Simulation summary

Compound	Space group	Functional	Electron band mass [m_0]
FrCr(SeO4)2	R-3	r2SCAN+U	11.00